| compound | system | functional | remark | ionisation energy [eV] |
|---|---|---|---|---|
| TiCrBr3Cl3 | sheet | GGA-PBEsol | doubtful | 5.08 |
| zirconia | (010) film, ~10 Å thick | r²SCAN | - | 7.31 |